DFT results

Formula, Space group, Case, Method, Remark, Result
trigonal As3Se2S, #164, -, PBEsol, -, volume 20.0 A^3/atom
Ta, Im-3m, +0.5% biaxial strain in the (001) plane, PET-OMAD-S (machine-learned potential), -, E_strained − E_unstrained 0.306 meV/atom; mean in-plane stress σ_∥ (positive = tensile) 0.546 GPa
rhombohedral ordered Hg3P0.5As1.5, #166, at the lattice parameters of Cd6PAs3, r²SCAN, -, theoretical band-gap energy 0.00 eV
trigonal TiNbAlC, #164, under biaxial strain of +1.5% in the (0001) plane, RPBE, -, theoretical band-gap energy 0.00 eV
SnSi7, Cm, "+4.5% uniaxial strain along [100], other dimensions held", r²SCAN, -, theoretical band-gap energy 0.28 eV
rhombohedral HfSiC2, #160, -, rSCAN, -, volume 13.1 A^3/atom
tetragonal ordered CsSn0.5Ge0.5I3, #83, -, PBEsol, -, length of lattice vector a 8.381 Å; c-axis lattice parameter 6.102 Å; ρ 4.720 g cm⁻³; ⟨d_NN⟩ 3.163 Å
trigonal HfTiNbN3, #164, "ordering with P-3m1 symmetry, 33% of pairs unlike", WC, doubtful: it includes the strain energy of another functional's geometry, energy relative to the P3m1 ordering 1.018 meV/atom
La2FeAlO6, P4/mmm, -, r²SCAN, -, density of states within about 0.2 eV of the Fermi energy 0.232 states/eV per atom; near-E_F spin polarization -52.83 %
monoclinic LiMn3O2F6, #14, -, r²SCAN, -, net magnetic moment μ 1.00 Bohr magnetons per atom
trigonal ordered CsHf0.5Zr0.5Br3, #164, -, PET-OMat-S (machine-learned potential), -, incompressibility 15 GPa
monoclinic Li3Hg2SbO6, #12, -, HSE06@PBE, -, theoretical band-gap energy 2.03 eV
trigonal TaSi5C6, #156, -, PET-MAD-S 1.6 (machine-learned potential), -, lowest ω_opt(Γ) (< 0 if imaginary) 86.85 cm⁻¹
trigonal ordered Ga0.5Al0.5P, #156, under uniaxial strain of -1.6% in the [0001] direction, PBE, -, hole conductivity effective mass (directional harmonic mean) 0.460 m_0
zinc-blende Si0.5Ge0.5, -, -, MS2, -, hole conductivity effective mass (directional harmonic mean) 0.191 m_0
orthorhombic NbTi3O8, #21, -, PBEsol, -, net magnetic moment μ 0.01 Bohr magnetons per atom